First-principles data

Compound; Case; Method; Deformation energy of the surface [eV]; Deformation energy of the adsorbate [eV]; Interaction energy of the deformed adsorbate and surface [eV]; Nonlocal dispersion term of the adsorption energy [eV]
SiH2(NHtBu)2 adsorbed on a free monolayer of MoS2; coverage 0.72 per nm², intact; r²SCAN+rVV10; 0.00; 0.02; -0.66; -0.53